1. low-density a-InGaZnO4 (ρ = 5.53 g/cm³), O atom (bonded to 4 In at 2.09 to 2.21 Å), melt-quench model no. 7, without defects: LAK on r²SCAN geometries (remark: such values missed their lab check; a learned potential made the glass) ¹⁷O quadrupole coupling C_Q (eQV_zz/h) -1.54 MHz